First-principles data

Task: estimate the r²SCAN+U result for rhombohedral Ni3TeO6 (trinickel tellurate) [R3].
Answer: electron DOS mass mde 0.39 m0, conduction band effective density of states Nc at 300 K 6.1e+18 per cm³, gap to the next-higher conduction band in the same spin channel 1.40 eV, effective mass (holes) 6.4 m0, m*_DOS,h 12 m0 and valence band effective density of states Nv at 300 K 1e+21 per cm³

Q: What does r²SCAN+rVV10 give for LaY3Se6 [P21/m]?
A: The electron DOS mass mde is 0.86 m0, the conduction band effective density of states Nc at 300 K is 2e+19 per cm³, the CB1–CB2 separation is 0.50 eV, the effective mass (holes) is 0.56 m0, the m*_DOS,h is 0.70 m0 and the valence band effective density of states Nv at 300 K is 1.5e+19 per cm³.

Task: estimate the r²SCAN result for orthorhombic CaMnPa2O8 [Cmmm].
Answer: electron DOS mass mde 6.5 m0, conduction band effective density of states Nc at 300 K 4.1e+20 per cm³, gap to the next-higher conduction band in the same spin channel 0.25 eV, effective mass (holes) 1.4 m0, m*_DOS,h 4.1 m0 and valence band effective density of states Nv at 300 K 2.1e+20 per cm³

Q: What does r²SCAN+rVV10 give for hexagonal Cs3Nb2Br9 [P63/mmc]?
A: The electron DOS mass mde is 12 m0, the conduction band effective density of states Nc at 300 K is 9.9e+20 per cm³, the gap to the next-higher conduction band in the same spin channel is 0.00 eV, the effective mass (holes) is 3.9 m0, the m*_DOS,h is 5.3 m0 and the valence band effective density of states Nv at 300 K is 3e+20 per cm³.

Task: estimate the r²SCAN+rVV10 result for triclinic C10H6Cl4GaNSe2 [P-1].
Answer: electron DOS mass mde 5.9 m0, conduction band effective density of states Nc at 300 K 3.6e+20 per cm³, CB1–CB2 separation 0.18 eV, effective mass (holes) 5.0 m0, m*_DOS,h 5.6 m0 and valence band effective density of states Nv at 300 K 3.3e+20 per cm³

Q: What does r²SCAN give for monoclinic Li4Sr3Ge2N6 [C2/m]?
A: The electron DOS mass mde is 0.37 m0, the conduction band effective density of states Nc at 300 K is 5.7e+18 per cm³, the CB1–CB2 separation is 1.04 eV, the effective mass (holes) is 1.1 m0, the m*_DOS,h is 2.8 m0 and the valence band effective density of states Nv at 300 K is 1.2e+20 per cm³.

Task: estimate the r²SCAN result for monoclinic Ba2Cu2HfS5 [C2/m].
Answer: electron DOS mass mde 0.73 m0, conduction band effective density of states Nc at 300 K 1.6e+19 per cm³, CB1–CB2 separation 1.37 eV, effective mass (holes) 0.80 m0, m*_DOS,h 0.88 m0 and valence band effective density of states Nv at 300 K 2.1e+19 per cm³

Task: estimate the r²SCAN result for orthorhombic AcB3O6 [Ibam].
Answer: electron DOS mass mde 0.57 m0, conduction band effective density of states Nc at 300 K 1.1e+19 per cm³, CB1–CB2 separation 1.00 eV, effective mass (holes) 2.3 m0, m*_DOS,h 6.4 m0 and valence band effective density of states Nv at 300 K 4.1e+20 per cm³

Task: estimate the r²SCAN result for monoclinic AgAsS2 [Cc].
Answer: electron DOS mass mde 1.0 m0, conduction band effective density of states Nc at 300 K 2.5e+19 per cm³, CB1–CB2 separation 0.91 eV, effective mass (holes) 0.89 m0, m*_DOS,h 1.1 m0 and valence band effective density of states Nv at 300 K 2.8e+19 per cm³

Task: estimate the r²SCAN+rVV10 result for monoclinic Zn3PBr2Cl [Pm].
Answer: electron DOS mass mde 0.27 m0, conduction band effective density of states Nc at 300 K 3.5e+18 per cm³, CB1–CB2 separation 0.65 eV, effective mass (holes) 0.48 m0, m*_DOS,h 0.97 m0 and valence band effective density of states Nv at 300 K 2.4e+19 per cm³

Task: estimate the r²SCAN result for hexagonal RbLu(SeO3)2 [P63mc].
Answer: electron DOS mass mde 5.2 m0, conduction band effective density of states Nc at 300 K 2.9e+20 per cm³, CB1–CB2 separation 0.00 eV, effective mass (holes) 3.2 m0, m*_DOS,h 5.3 m0 and valence band effective density of states Nv at 300 K 3.1e+20 per cm³

Q: What does r²SCAN+rVV10 give for trigonal CsTlRuBr6 [P312]?
A: The electron DOS mass mde is 4.4 m0, the conduction band effective density of states Nc at 300 K is 2.3e+20 per cm³, the CB1–CB2 separation is 1.28 eV, the effective mass (holes) is 7.8 m0, the m*_DOS,h is 15 m0 and the valence band effective density of states Nv at 300 K is 1.5e+21 per cm³.

Task: estimate the r²SCAN+U result for triclinic CrSn(BO3)2 [P-1].
Answer: electron DOS mass mde 0.74 m0, conduction band effective density of states Nc at 300 K 1.6e+19 per cm³, gap to the next-higher conduction band in the same spin channel 0.60 eV, effective mass (holes) 28 m0, m*_DOS,h 16 m0 and valence band effective density of states Nv at 300 K 1.7e+21 per cm³

Q: What does r²SCAN give for orthorhombic LiTiF5 [Immm]?
A: The electron DOS mass mde is 7.8 m0, the conduction band effective density of states Nc at 300 K is 5.4e+20 per cm³, the CB1–CB2 separation is 0.00 eV, the effective mass (holes) is 4.3 m0, the m*_DOS,h is 4.5 m0 and the valence band effective density of states Nv at 300 K is 2.4e+20 per cm³.

Task: estimate the r²SCAN result for tetragonal Zr2OsPdSb2 [I-42d].
Answer: electron DOS mass mde 1.4 m0, conduction band effective density of states Nc at 300 K 4.1e+19 per cm³, CB1–CB2 separation 0.00 eV, effective mass (holes) 1.3 m0, m*_DOS,h 4.7 m0 and valence band effective density of states Nv at 300 K 2.6e+20 per cm³

Q: What does r²SCAN give for monoclinic CuCrTiS4 [Cm]?
A: The electron DOS mass mde is 1.4 m0, the conduction band effective density of states Nc at 300 K is 3.9e+19 per cm³, the gap to the next-higher conduction band in the same spin channel is 0.15 eV, the effective mass (holes) is 0.57 m0, the m*_DOS,h is 1.4 m0 and the valence band effective density of states Nv at 300 K is 4.2e+19 per cm³.

Task: estimate the r²SCAN+U result for RbLiUCl5 [C2/c].
Answer: electron DOS mass mde 8.4 m0, conduction band effective density of states Nc at 300 K 6.1e+20 per cm³, gap to the next-higher conduction band in the same spin channel 0.00 eV, energy of the opposite-spin conduction band minimum above the CBM 0.48 eV, effective mass (holes) 24 m0 and m*_DOS,h 11 m0

Q: What does r²SCAN give for tetragonal Ba2CuTeO6 [I4/mmm]?
A: The electron DOS mass mde is 5.7 m0, the conduction band effective density of states Nc at 300 K is 3.4e+20 per cm³, the gap to the next-higher conduction band in the same spin channel is 1.87 eV, the effective mass (holes) is 1.6 m0, the m*_DOS,h is 1.7 m0 and the valence band effective density of states Nv at 300 K is 5.5e+19 per cm³.

Q: What does r²SCAN give for monoclinic RbTl2RuF8 [P2/m]?
A: The electron DOS mass mde is 21 m0, the conduction band effective density of states Nc at 300 K is 2.4e+21 per cm³, the gap to the next-higher conduction band in the same spin channel is 0.03 eV, the effective mass (holes) is 2.3 m0, the m*_DOS,h is 2.7 m0 and the valence band effective density of states Nv at 300 K is 1.1e+20 per cm³.

Task: estimate the r²SCAN result for LiGeSe2 [P-1].
Answer: electron DOS mass mde 0.48 m0, conduction band effective density of states Nc at 300 K 8.3e+18 per cm³, CB1–CB2 separation 0.54 eV, effective mass (holes) 1.1 m0, m*_DOS,h 2.3 m0 and valence band effective density of states Nv at 300 K 8.7e+19 per cm³

Task: estimate the r²SCAN result for Na2Cu3O4 [C2/m].
Answer: electron DOS mass mde 5.4 m0, conduction band effective density of states Nc at 300 K 3.1e+20 per cm³, gap to the next-higher conduction band in the same spin channel 0.18 eV, effective mass (holes) 1.8 m0, m*_DOS,h 4.2 m0 and valence band effective density of states Nv at 300 K 2.1e+20 per cm³

Task: estimate the r²SCAN result for trigonal BaPtIrO6 [P312].
Answer: electron DOS mass mde 6.0 m0, conduction band effective density of states Nc at 300 K 3.7e+20 per cm³, gap to the next-higher conduction band in the same spin channel 0.33 eV, effective mass (holes) 6.4 m0, m*_DOS,h 10 m0 and valence band effective density of states Nv at 300 K 8.5e+20 per cm³

Task: estimate the r²SCAN result for tetragonal Li2PaNpN4 [I-4m2].
Answer: electron DOS mass mde 9.5 m0, conduction band effective density of states Nc at 300 K 7.3e+20 per cm³, gap to the next-higher conduction band in the same spin channel 0.04 eV, effective mass (holes) 3.1 m0, m*_DOS,h 3.2 m0 and valence band effective density of states Nv at 300 K 1.4e+20 per cm³

Task: estimate the r²SCAN+rVV10 result for monoclinic C2H10MgN8O4 [P21/c].
Answer: electron DOS mass mde 10 m0, conduction band effective density of states Nc at 300 K 8.1e+20 per cm³, CB1–CB2 separation 0.00 eV, effective mass (holes) 6.6 m0, m*_DOS,h 12 m0 and valence band effective density of states Nv at 300 K 1.1e+21 per cm³